- Ta2W2CN3 (Imm2), (100) surface, 4.4 Å film: PBEsol D(E) averaged from about 0.2 eV below to about 0.2 eV above E$_{F}$ 0.729 states/eV per atom
- ε-tantalum(III) nitride(10$\bar{1}$0) surface (P$\bar{6}$2m), 7.5 Å film: PBE D(E) averaged from about 0.2 eV below to about 0.2 eV above E$_{F}$ 0.374 states/eV per atom
- TiNiGe2 (Pmn21), (010) surface, 11.5 Å film: r²SCAN D(E) averaged from about 0.2 eV below to about 0.2 eV above E$_{F}$ 0.516 states/eV per atom
- MgAg$_{3}$, film with its surfaces parallel to the (111) planes, about 9 Å thick, with Cd for the outermost Ag: PBEsol+D3 (remark: doubtful) D(E) averaged from about 0.2 eV below to about 0.2 eV above E$_{F}$ 0.389 states/eV per atom
- CoNiB2 (Amm2), (010) surface, 4.3 Å film: PBE D(E) averaged from about 0.2 eV below to about 0.2 eV above E$_{F}$ 0.616 states/eV per atom
- PtNiAl$_{3}$(11$\bar{2}$0) surface (P3m1), 6.2 Å film: WC D(E) averaged from about 0.2 eV below to about 0.2 eV above E$_{F}$ 0.379 states/eV per atom
- TaSi(0001) surface (P6$_{3}$/mmc), 4.9 Å film: r²SCAN (remark: doubtful) D(E) averaged from about 0.2 eV below to about 0.2 eV above E$_{F}$ 0.804 states/eV per atom
- metallic silver(001) surface, 8.2 Å film: PBEsol D(E) averaged from about 0.2 eV below to about 0.2 eV above E$_{F}$ 0.288 states/eV per atom
- TiNb$_{2}$CN$_{2}$(010) surface (Imm2), 8.7 Å film: optB88-vdW D(E) averaged from about 0.2 eV below to about 0.2 eV above E$_{F}$ 0.470 states/eV per atom
- In$_{2}$NAs (P3m1): revPBE D(E) averaged from about 0.2 eV below to about 0.2 eV above E$_{F}$ 0.185 states/eV per atom
- TaWMo(100) surface (Fmm2), 4.8 Å film: PBEsol D(E) averaged from about 0.2 eV below to about 0.2 eV above E$_{F}$ 1.407 states/eV per atom
- NiAgCu2 (P21/m), (010) surface, 4.0 Å film: PBEsol (remark: doubtful) D(E) averaged from about 0.2 eV below to about 0.2 eV above E$_{F}$ 0.717 states/eV per atom
- VPBr (P63mc), sheet, 2 layers: PBE+D3(BJ) D(E) averaged from about 0.2 eV below to about 0.2 eV above E$_{F}$ 0.862 states/eV per atom, DOS spin polarization near E$_{F}$ -24.75 %, maximum site-projected spin moment 0.345 μB
- VFe(110) surface (Pm$\bar{3}$m), 8.0 Å film: PBEsol D(E) averaged from about 0.2 eV below to about 0.2 eV above E$_{F}$ 1.063 states/eV per atom, DOS spin polarization near E$_{F}$ 26.92 %, maximum site-projected spin moment 0.490 μB
- W$_{4}$Mo$_{3}$(001) surface (I4/mmm), 11.0 Å film: PBEsol (remark: doubtful) D(E) averaged from about 0.2 eV below to about 0.2 eV above E$_{F}$ 0.859 states/eV per atom
- face-centered cubic elemental lithium(110) surface, 7.6 Å film: PBEsol D(E) averaged from about 0.2 eV below to about 0.2 eV above E$_{F}$ 0.486 states/eV per atom